an adatom of Pt on free-standing monolayer 2H-MoS2 / rev-vdW-DF2 (remark: not checked against measurements) / neutral defect formation energy referenced to fcc Pt 2.81 eV